Calculated properties

r²SCAN+rVV10 run on bare Si(001)-2×1, band of the bend of H bonded to Si and Sn (the lower in wavenumber of 2 such; one mode per cell) at the reacting site after the step SnH4(g) → SnH3* + H* (at neighbouring atoms of two dimers in one row (bare Si and bare Ge)), slab model with a cell area of 2.4 nm² (remark: the product may have lower forms; less sure, as it couples to atoms that were held) finished: harmonic frequency = 550 cm-1, harmonic wavenumber ν̃ of the deuterated analogue (D instead of H) = 390 cm-1